DFT results

* eta-Hf3N2 [R-3m]: r2SCAN meta-GGA N(EF) 0.25 per eV per atom
* Sc-Cd-Sn compound ScCd2Sn [#123]: r2SCAN meta-GGA N(EF) 0.31 per eV per atom
* Ca2Pt7GaAs3 (calcium platinum gallium arsenide) [#119]: r2SCAN meta-GGA N(EF) 0.33 per eV per atom
* La-Mg-Ag compound La2Mg3Ag [#25]: r2SCAN meta-GGA N(EF) 0.72 per eV per atom
* Cr5C2 (chromium carbide) [#15]: r2SCAN meta-GGA N(EF) 0.64 per eV per atom
* Ca-Mg-Al compound CaMg8Al4 [#139]: r2SCAN meta-GGA N(EF) 0.40 per eV per atom
* Mg-Pd-Al compound MgPd5Al2 [#55]: r2SCAN meta-GGA N(EF) 0.22 per eV per atom
* S4Se2TiW2 [#156]: r²SCAN+rVV10 N(EF) 0.070 per eV per atom
* Ti3NiSi3 (titanium nickel silicide) [#12]: r2SCAN meta-GGA N(EF) 0.58 per eV per atom
* Ti-Ni-Pd compound Ti3Ni2Pd3 [#71]: r2SCAN meta-GGA N(EF) 0.71 per eV per atom
* Y2NiGa10 [I4/mmm]: r2SCAN meta-GGA N(EF) 0.20 per eV per atom
* SrAu2Al2 [P4/nmm]: r2SCAN meta-GGA N(EF) 0.45 per eV per atom
* Cu-Al compound CuAl [#12]: r2SCAN meta-GGA N(EF) 0.23 per eV per atom
* Ti3NbGa2C2 (titanium niobium gallium carbide) [#156]: r2SCAN meta-GGA N(EF) 0.35 per eV per atom
* La2Pd2Sb [P4/mbm]: r2SCAN meta-GGA N(EF) 0.67 per eV per atom
* Mg-Au-Zn-Ga compound MgAu4Zn2Ga [#166]: r2SCAN meta-GGA N(EF) 0.24 per eV per atom
* Ta-Fe-Pt compound TaFePt2 [#123]: r2SCAN meta-GGA N(EF) 0.61 per eV per atom
* Cu-Au-Zn compound Cu6Au2Zn [#12]: r2SCAN meta-GGA N(EF) 0.27 per eV per atom
* Ba12Pd5Pt [C2/m]: r²SCAN+rVV10 N(EF) 0.45 per eV per atom
* Ti2Si [Pnma]: r2SCAN meta-GGA N(EF) 0.79 per eV per atom
* Y-Mg-In compound Y6Mg5In [#65]: r2SCAN meta-GGA N(EF) 1.04 per eV per atom
* Na3CeSn2S6 [C2/m]: r2SCAN meta-GGA N(EF) 0.43 per eV per atom
* Nb-Ru-Ga compound NbRuGa [#194]: r2SCAN meta-GGA N(EF) 0.52 per eV per atom
* Zr2Rh4Pd2B (zirconium rhodium palladium boride) [#139]: r2SCAN meta-GGA N(EF) 0.48 per eV per atom
* Nb-W compound NbW3 [#225]: r2SCAN meta-GGA N(EF) 0.42 per eV per atom
* Fe-Co compound FeCo3 [#139]: r2SCAN meta-GGA N(EF) 0.58 per eV per atom
* Pd3InAl [P21/m]: r2SCAN meta-GGA N(EF) 0.30 per eV per atom
* Ta-Pd-Au compound TaPd3Au4 [#12]: r2SCAN meta-GGA N(EF) 0.47 per eV per atom
* Mn22GeC6 [P-1]: r2SCAN meta-GGA N(EF) 0.59 per eV per atom
* In8Ga2Bi [C2/m]: r2SCAN meta-GGA N(EF) 0.45 per eV per atom
* SrBiSb [Cmcm]: r²SCAN+rVV10 N(EF) 0.24 per eV per atom
* Sr-Ca-Ag-Zn compound SrCaAgZn [#38]: r2SCAN meta-GGA N(EF) 0.62 per eV per atom